Calculated properties

[r2SCAN] Ca₂RuIr₃Si₄ (space group P4̄m2): product of resistivity and electron mean free path along the least favourable axis = 29.3 ×10⁻¹⁶ Ω m²
[HSE06] Ra₄CoRe₂O₁₂ (space group R3̄m): maximum magnitude of the atomic-sphere moment μ(Co) = 2.69 Bohr magnetons